Computed values

| Compound | Space group | Functional | Remark | Energy of mixing from Mg4Ag3Ga and Mg4Ag3Al in the P4/mmm structure [meV/atom] |
|---|---|---|---|---|
| Mg<sub>8</sub>Ag<sub>6</sub>AlGa | I4/mmm | DFT-PBEsol | doubtful: the cell and its end members may not have kept one structure | 1.818 |